Simulation summary

orthorhombic ordered Ge$_{0.25}$Si$_{0.75}$ (Pmm2) (+1% biaxial strain in the (100) plane ({110} of the parent cubic lattice)) was studied in PBEsol, where its lattice constant a equals 3.874 Å, its lattice constant b equals 3.917 Å and its lattice constant c equals 5.534 Å.
Ga2AlP3 (P3m1) was studied in PBEsol, where its lattice constant a equals 3.853 Å and its lattice constant c equals 9.437 Å.
Within PBE+D3(BJ), monoclinic ordered WS$_{1.25}$Se$_{0.75}$ (Pm) is found to have a lattice constant a of 5.540 Å, a lattice constant b of 3.200 Å, a lattice constant c of 12.39 Å and a β of the conventional cell of 90.02 °.
Within PBE, rhombohedral AgBiAsI (R3m) is found to have a lattice constant a of 4.213 Å, a lattice constant c of 22.89 Å, a density of 7.344 g/cm³, a mean distance to the nearest neighbour of 2.918 Å and a shortest distance between two atoms of 2.872 Å.
monoclinic GaAl$_{2}$B$_{5}$N$_{8}$ (Pm) was studied in PBEsol, where its lattice constant a equals 4.584 Å, its lattice constant b equals 2.762 Å, its lattice constant c equals 9.688 Å, its density equals 3.923 g/cm³, its mean distance to the nearest neighbour equals 1.617 Å and its β of the conventional cell equals 90.17 °.
Within PBE, trigonal indium aluminum phosphide In$_{2}$AlP$_{3}$ (P$\bar{3}$m1) is found to have a lattice constant a of 3.810 Å and a lattice constant c of 9.333 Å.
NaCl-type lanthanum antimonide was studied in PBE, where its lattice constant a equals 6.546 Å, its density equals 6.173 g/cm³, its mean distance to the nearest neighbour equals 3.273 Å and its shortest distance between two atoms equals 3.273 Å. Experiment gives LaSb (Fm-3m) a = 6.499 Å (NaCl type, single crystal, 298 K).
Pb substituting for As in FeAs2 (Pnnm) (1 in 16) was studied in PBEsol, where its lattice constant a equals 5.322 Å, its lattice constant b equals 5.969 Å, its lattice constant c equals 2.876 Å, its mean distance from the doped site to its 4 nearest neighbours equals 2.588 Å and its change in volume per atom equals 2.975 %.